LiHgMoF6 in P-31c was studied in r²SCAN+U, where its net magnetization equals 0.0 μB/atom.